First-principles data

Compound, Space group, Theory, Volume [Å³ per atom]
Rh4ScLa2As3, "P-4m2, No. 115", r²SCAN, 18.9